{"formula": "Ga2Al5InN8", "sg": "Pm", "xc": "r2SCAN", "average bond length from Al to its 4 closest atoms [Å]": 1.901, "average bond length from In to its 4 closest atoms [Å]": 2.121}